Compound & Symmetry & Method & Result \\
\hline
orthorhombic Co₂Ni₃Th(1 1 0) surface & Cmmm & r²SCAN & surface energy 2.02 J/m2 \\
tetragonal Cu₂HgSnTe₄(1 0 2) surface & I-42m & r2SCAN+rVV10 & work function 5.13 eV \\